rev-vdW-DF2 with spin-orbit coupling gives a 3-layer stack of MoS2 in AbA BcB CaC stacking (sites lettered from the bottom, anions in capitals, doped by two symmetric gates, carriers at 300 K, atoms held fixed) (remark: not checked against measurements) a fraction of holes in layer 1 from the bottom at p = 3×10¹³ cm⁻² of 0.18, a fraction of holes in layer 2 from the bottom at p = 3×10¹³ cm⁻² of 0.52, a fraction of holes in layer 3 from the bottom at p = 3×10¹³ cm⁻² of 0.29, a fraction of holes in layer 1 from the bottom at p = 1×10¹³ cm⁻² of 0.16, a fraction of holes in layer 2 from the bottom at p = 1×10¹³ cm⁻² of 0.56 and a fraction of holes in layer 3 from the bottom at p = 1×10¹³ cm⁻² of 0.28.
ωB97M(2)//PBE0-D3(BJ) predicts that the gas-phase reaction Ta(tBu)F4 → TaHF4 + Me2C=CH2 (remark: not checked against measurements) has a ΔH_rxn at 298 K of 122.1 kJ mol⁻¹.
ωB97X-D3(BJ) gives gaseous ReOBr⁻ (doublet, anion of: bromooxorhenium) a charge on the Re atom from Hirshfeld population analysis (HPA) of -0.24 e, a charge on the O atom from Hirshfeld population analysis (HPA) of -0.39 e, a charge on the Br atom from Hirshfeld population analysis (HPA) of -0.37 e, a Hirshfeld ρ_s(Re) of 1.04, a Hirshfeld ρ_s(O) of -0.04 and a Hirshfeld ρ_s(Br) of 0.00.
r²SCAN with semicore states predicts that an O atom (bonded to 1 In and 2 Ga at 1.86 to 2.19 Å) in a-InGaZnO4 (cooling rate 3 K/ps) (defect-free, quenched sample 2) (remark: such values missed their lab check; a learned potential made the glass) has a C_Q (e²qQ/h) of ¹⁷O of 5.79 MHz.
r²SCAN predicts that InP (F-43m) (under a constant hydrostatic pressure of 4 GPa, in shear on (111) along [11-2], other stresses relaxed, stress and strain counted from the hydrostatic state) has a ΔH_strain at 42% shear strain of 191.5 meV atom⁻¹.
one-shot HSE06 on r²SCAN+rVV10 orbitals and geometries gives a free-standing ZrO2 slab (parent phase: antipolar orthorhombic Pbca, orientation: (010), cation layers: 6) (indexed on a 10.1 × 5.3 × 5.1 Å cell, at -1.5% biaxial strain, bare) (remark: not checked against measurements; the k-mesh can miss a band edge) a two-surface average ionization energy (IE) of 8.38 eV, an E_ea averaged over the two sides of 3.37 eV and a calculated energy gap (counting any surface states) of 5.01 eV.
r²SCAN+rVV10 predicts that the Ir_2 cluster on NH2/H-terminated Si(100)-(2×1) (one NH2 and one H per dimer, all NH2 on the same side of the dimer row) (lowest form found, including any reaction with the surface) (remark: this method missed its lab check; an atom lies within the surface; it reacts with the surface, and a lower structure may well be missing) has an average adatom–adatom binding energy per atom of the cluster, isolated-adatom reference (positive = attractive) of 0.16 eV, an excess energy per atom relative to the bulk metal of 1.26 eV and a binding energy per atom relative to free atoms (positive = bound) of 6.32 eV.
r²SCAN+rVV10 predicts that (Y,Sc):ZrO2, tetragonal P42/nmc, 6.25% Y plus 6.25% Sc cation-site substitution with compensating vacancies on 3.12% of O sites (stress-free, one quasi-random Zr28Y2Sc2O62 cell) has a ρ of 5.906 g/cc and an effective polar optical phonon frequency of 250 cm^-1.